freestanding (100)-oriented tetragonal HfO₂ (P42/nmc) thin film with a thickness of 8 cation layers, indices w.r.t. 3.6×3.6×5.2 Å cell, 1×2 in-plane repeat, clean
functional: PBEsol on r2SCAN+rVV10 geometries
remark: not checked against measurements; it may have no barrier to the lower form; only metastable
surface energy γ (mean of both faces): 1.5 J/m^2
energy measured from that of the bulk P21/c monoclinic structure: 577.4 meV per cation
absolute vacuum-level difference between the two surfaces: 0.44 eV

free-standing (001) slab of polar orthorhombic (Pca21) ZrO₂ with 6 cation layers, P ∥ c, 1×2 cell, 1 O²⁻ moved (P− face → P+ face) per 53 Å²
functional: LDA on r2SCAN+rVV10 geometries
remark: not checked against measurements
surface energy γ (mean of both faces): 2.0 J/m^2
energy measured from that of the bulk P21/c monoclinic structure: 609.0 meV per cation
relative energy of the parent bulk polymorph, referenced to bulk monoclinic P21/c: 40.1 meV per cation
electron potential energy in vacuum outside the positive polar surface minus that outside the negative one: -0.58 eV

free-standing (001)-oriented anatase TiO₂ film (I41/amd, 6 cation layers thick), biaxial strain ε = +2%, bare surfaces
functional: LDA on r2SCAN+rVV10 geometries
remark: not checked against measurements
surface energy γ (mean of both faces, relative to the equally strained crystal): 1.4 J/m^2
absolute vacuum-level difference between the two surfaces: 0.00 eV

Pbcn GeO₂ (110) slab model (α-PbO₂ prototype, 3 cation layers, no substrate), pristine surface, indexed using lattice parameters 4.3, 5.3 and 4.8 Å
functional: LDA on r2SCAN+rVV10 geometries
remark: not checked against measurements
surface energy γ (mean of both faces): 1.5 J/m^2
E − E_bulk(rutile, P42/mnm): 607.7 meV per cation
bulk energy difference ΔE (parent crystal minus P42/mnm rutile): 91.3 meV per cation
absolute vacuum-level difference between the two surfaces: 0.00 eV